Within transition-state theory on HSE06-D3(BJ)//r²SCAN+rVV10, the reaction Si-H* + Hf(OiPr)4 → Si-OiPr* + HfH(OiPr)3 (Hf(OiPr)4 = tetraisopropoxohafnium) on H-capped silicon (100)-(2×1) surface, one H on each atom of the dimers (2.36 nm² surface unit cell, gas-phase pressure of 10 Pa) (remark: not checked against measurements) is found to have an Arrhenius activation energy for desorption of the gaseous product at 250 °C of 1.17 eV and a log10 of the desorption rate constant of the gaseous product in s⁻¹ at 250 °C of 8.4.
Within transition-state theory on rev-vdW-DF2//r²SCAN+rVV10, the reaction C2H3O2* + H2O → AcOH + OH* at a full inhibitor layer of acetic acid (bound by AcOH + OH* → C2H3O2* + H2O; 6.7 per nm²) on amorphous HfO2 surface bearing 6.7 OH groups per nm² (1.19 nm² surface unit cell, gas-phase pressure of 10 Pa) (remark: r2SCAN+rVV10 missed its lab check on layers' densities and losses; one patch of a glass that a learned potential made; with estimated vibrations) is found to have an Arrhenius activation energy for desorption of the gaseous product at 250 °C of 0.55 eV and a log10 of the desorption rate constant of the gaseous product in s⁻¹ at 250 °C of 11.8.
Within transition-state theory on rev-vdW-DF2//r²SCAN+rVV10, the reaction [C4H9S]* + MoCl5 → Cl* + [C4H9S]MoCl4 at a full inhibitor layer of butanethiol (bound by BuSH → C4H9S* + ½ H2; 5.3 per nm²) on W(110) + (2×1)-O(3-fold hollow) at θ = 1/2 (1.70 nm² surface unit cell, gas-phase pressure of 10 Pa) (remark: not checked against measurements; each molecule is taken to wait as the bound ion; with estimated vibrations) is found to have an Arrhenius activation energy for desorption of the gaseous product at 400 °C of 1.08 eV and a log10 of the desorption rate constant of the gaseous product in s⁻¹ at 400 °C of 11.4.
The reaction O-H* + Mo(MeCp)(CO)2(NO) → O-Mo(CO)2(NO)* + MeCpH (Mo(MeCp)(CO)2(NO) = dicarbonyl(methylcyclopentadienyl)(nitrosyl)molybdenum) at a full inhibitor layer of bis(dimethylamino)dimethylsilane (bound by SiMe2(NMe2)2 + H* → SiC4H12N* + C2H7N; 2.1 per nm²) on amorphous SiO2 surface bearing 4.1 OH groups per nm² (1.45 nm² surface unit cell, gas-phase pressure of 10 Pa) was studied in transition-state theory on optB88-vdW//r²SCAN+rVV10 (remark: not checked against measurements; one patch of a glass that a learned potential made; the slab has a lower form; with estimated vibrations), where its Arrhenius activation energy for desorption of the gaseous product at 250 °C equals 0.62 eV and its log10 of the desorption rate constant of the gaseous product in s⁻¹ at 250 °C equals 11.7.
Within transition-state theory on r²SCAN+rVV10, the reaction Mo(NtBu)2(NMe2)* + H2 → MoH(NtBu)2* + HNMe2 on Cu2O(100) with 5.6 bridging OH per nm² (a model of copper's native oxide), carrying the product of O-H* + Mo(NtBu)2(NMe2)2 → O-Mo(NtBu)2(NMe2)* + HNMe2 (1.43 nm² surface unit cell, gas-phase pressure of 10 Pa) (remark: not checked against measurements) is found to have an Arrhenius activation energy for desorption of the gaseous product at 250 °C of 0.87 eV, a log10(ν_des / s⁻¹) of the gaseous product at 250 °C of 17.6 and a log10 of the desorption rate constant of the gaseous product in s⁻¹ at 250 °C of 9.2.
The reaction [C2H4S2]H* + Ru(EtCp)2 → [C2H4S2]Ru(EtCp)* + EtCpH (Ru(EtCp)2 = bis(ethylcyclopentadienyl)ruthenium) at a full inhibitor layer of 1,2-ethanedithiol (bound by ethanedithiol + NH2* → C2H5S2* + NH3; 3.4 per nm²), less one molecule per cell, on amorphous Si3N4 with surface densities of 4.3 NH2 and 4.3 NH per nm² (1.16 nm² surface unit cell, gas-phase pressure of 10 Pa) was studied in transition-state theory on ωB97M-V//r²SCAN+rVV10 (remark: not checked against measurements; its edge-sharing tetrahedra may be unusually reactive; one patch of a glass that a learned potential made; the reference layer relaxed to a lower form; the slab has a lower form; with estimated vibrations), where its Arrhenius activation energy for desorption of the gaseous product at 250 °C equals 1.95 eV and its log10 of the desorption rate constant of the gaseous product in s⁻¹ at 250 °C equals -0.4.
The reaction Mo(PhEt)2 → Mo(PhEt)* + PhEt (Mo(PhEt)2 = bis(ethylbenzene)molybdenum) on amorphous InGaZnO4 surface bearing 6.9 OH groups per nm² (1.16 nm² surface unit cell, gas-phase pressure of 10 Pa) was studied in transition-state theory on HSE06-D3(BJ)//r²SCAN+rVV10 (remark: not checked against measurements; one patch of a glass that a learned potential made; the slab has a lower form), where its Arrhenius activation energy for desorption of the gaseous product at 250 °C equals 0.55 eV and its log10 of the desorption rate constant of the gaseous product in s⁻¹ at 250 °C equals 11.4.
Within transition-state theory on rev-vdW-DF2//r²SCAN+rVV10, the reaction Ru(chd)(CO)2* + H2 → Ru(chd)(CO)2(H2) (which leaves the surface) on amorphous Al2O3 with 7.2 OH/nm² after Ru(chd)(CO)3 → Ru(chd)(CO)2* + CO (1.11 nm² surface unit cell, gas-phase pressure of 10 Pa) (remark: not checked against measurements; one patch of a glass that a learned potential made; the slab has a lower form) is found to have an Arrhenius activation energy for desorption of the gaseous product at 250 °C of 0.56 eV and a log10 of the desorption rate constant of the gaseous product in s⁻¹ at 250 °C of 12.0.
The reaction Ru(acac)(CO)2* + H2 → RuH(CO)2* + Hacac on amorphous Ta2O5 with 4.7 OH per nm², carrying the product of O-H* + Ru(acac)2(CO)2 → O-Ru(acac)(CO)2* + Hacac (1.27 nm² surface unit cell, gas-phase pressure of 10 Pa) was studied in transition-state theory on optB88-vdW//r²SCAN+rVV10 (remark: not checked against measurements; one patch of a glass that a learned potential made; the precursor's own reaction is doubtful; the reference surface relaxed to a lower form; the slab has a lower form), where its Arrhenius activation energy for desorption of the gaseous product at 250 °C equals 0.66 eV and its log10 of the desorption rate constant of the gaseous product in s⁻¹ at 250 °C equals 11.7.
Within transition-state theory on rev-vdW-DF2//r²SCAN+rVV10, the reaction C3H8N* + H2 → NMe3 + H* at a full inhibitor layer of trimethylamine (bound by NMe3 → C3H8N* + ½ H2; 3.3 per nm²) on clean Mo(110) (1.54 nm² surface unit cell, gas-phase pressure of 10 Pa) (remark: r2SCAN+rVV10 missed its lab check on layers' densities and losses) is found to have an Arrhenius activation energy for desorption of the gaseous product at 250 °C of 0.59 eV and a log10 of the desorption rate constant of the gaseous product in s⁻¹ at 250 °C of 11.4.
The reaction C3H9OSi* + H* → C3H10OSi at a full inhibitor layer of (dimethylamino)trimethylsilane (bound by SiMe3(NMe2) + H* → SiC3H9* + C2H7N; 2.3 per nm²) on hydroxylated rutile SnO2(110), with 4.7 terminal OH and 4.7 bridging OH per nm² (1.29 nm² cell) was studied in transition-state theory on rev-vdW-DF2//r²SCAN+rVV10 (remark: r2SCAN+rVV10 missed its lab check on layers' densities and losses; sensitive to the slab's thickness), where its Arrhenius activation energy for desorption of the gaseous product at 250 °C equals 1.86 eV and its log10 of the desorption rate constant of the gaseous product in s⁻¹ at 250 °C equals 0.9.
Within transition-state theory on r²SCAN+rVV10, the reaction MoH2(C5H5)* + H2 → MoH3* + CpH on hydroxylated monoclinic ZrO2(-111), with 4.5 bridging OH per nm², carrying the product of O-H* + MoCp2H2 → O-MoH2(C5H5)* + CpH (1.33 nm² surface unit cell, gas-phase pressure of 10 Pa) (remark: not checked against measurements) is found to have an Arrhenius activation energy for desorption of the gaseous product at 250 °C of 1.49 eV, a log10(ν_des / s⁻¹) of the gaseous product at 250 °C of 18.1 and a log10 of the desorption rate constant of the gaseous product in s⁻¹ at 250 °C of 3.8.
Within transition-state theory on r²SCAN+rVV10, the reaction C4H9S* + H2O → BuSH + OH* at a full inhibitor layer of butanethiol (bound by BuSH + OH* → C4H9S* + H2O; 3.8 per nm²) on disordered RuO2 layer on Ru(0001), with 3.8 OH per nm² (a model of ruthenium's native oxide) (1.57 nm² surface unit cell, gas-phase pressure of 10 Pa) (remark: this method missed its lab check on layers' densities and losses; one patch of a glass that a learned potential made) is found to have an Arrhenius activation energy for desorption of the gaseous product at 250 °C of 0.84 eV, a log10(ν_des / s⁻¹) of the gaseous product at 250 °C of 18.8 and a log10 of the desorption rate constant of the gaseous product in s⁻¹ at 250 °C of 10.7.
Within transition-state theory on optB88-vdW//r²SCAN+rVV10, the reaction O-H* + MoO2Cl2 → O-MoO2Cl* + HCl at a full inhibitor layer of butylphosphonic acid (bound by BuPO3H2 → PC4H10O3* + H*; 2.8 per nm²) on wz-CoO(0001) with 5.7 bridging OH nm⁻², as a model of the native oxide on cobalt (1.40 nm² surface unit cell, gas-phase pressure of 10 Pa) (remark: not checked against measurements; other bonds change too; this method nearly closes the oxide's gap; with estimated vibrations) is found to have an Arrhenius activation energy for desorption of the gaseous product at 400 °C of 0.51 eV and a log10 of the desorption rate constant of the gaseous product in s⁻¹ at 400 °C of 12.9.
The reaction Ru(tmm)(CO)3 → Ru(tmm)(CO)2* + CO (Ru(tmm)(CO)3 = tricarbonyl(trimethylenemethane)ruthenium) on 4H-SiC(0001):H (one Si–H bond per topmost Si) (0.98 nm² surface unit cell, gas-phase pressure of 10 Pa) was studied in transition-state theory on optB88-vdW//r²SCAN+rVV10 (remark: not checked against measurements; on the hexagonally stacked one of this polytype's two terraces), where its Arrhenius activation energy for desorption of the gaseous product at 250 °C equals 0.11 eV and its log10 of the desorption rate constant of the gaseous product in s⁻¹ at 250 °C equals 12.2.
Within transition-state theory on ωB97M-V//r²SCAN+rVV10, the reaction Ru(CO)3(dmbd·H)* + H2 → Ru(CO)2(dmbd·H)(H2)* + CO on amorphous WO3 with 4.1 OH per nm² (a model of tungsten's native oxide), carrying the product of O-H* + Ru(dmbd)(CO)3 → O-Ru(CO)3(dmbd·H)* (1.46 nm² surface unit cell, gas-phase pressure of 10 Pa) (remark: not checked against measurements; one patch of a glass that a learned potential made; with estimated vibrations) is found to have an Arrhenius activation energy for desorption of the gaseous product at 250 °C of 0.21 eV and a log10 of the desorption rate constant of the gaseous product in s⁻¹ at 250 °C of 11.3.